Calculated properties

Formula	System	Functional	Remark	Zn 2p XPS binding energy shift vs. the mean over Zn atoms in the defect-free film [eV]
amorphous InGaZnO4 (cooled at 270 K/ps)	Zn atom (neighbours O at 1.99, 2.00, 2.05 and 2.05 Å; nearest metal Zn at 2.94 Å), defect-free, quenched sample 4	r2SCAN ΔSCF	not checked against measurements; a learned potential made the glass	0.10